Simulation summary

Crystal	Space group	Method	Remark	Highest optical phonon frequency at Γ [cm^-1]
Pr2Cu2O5	Pbam	r²SCAN	without LO-TO splitting	652
sodium metaaluminate	Pna2₁	r²SCAN	without LO-TO splitting	876
PdGaF6	P-1	r²SCAN	without LO-TO splitting	613
AlAs₈In₇	F4̄3m	r2SCAN+rVV10	without LO-TO splitting	322
calcium thiosilicate	Ama2	r²SCAN	has imaginary modes; without LO-TO splitting	545
BiInO₈V₂	P3̄m1	r²SCAN	has imaginary modes; without LO-TO splitting	989
BaSrCu2Se2F2	P4mm	r²SCAN	without LO-TO splitting	284
Bi2CoO6	P321	r2SCAN+U	has imaginary modes; without LO-TO splitting	631
BiNdPd	F4̄3m	r2SCAN+rVV10	without LO-TO splitting	141
IMgNZn	Pnma	r²SCAN	without LO-TO splitting	687
Cr₂O₆Sr₃	I4/mmm	r2SCAN+U	without LO-TO splitting	685
CoCrLa₂O₆	R3̄	r2SCAN+U	without LO-TO splitting	702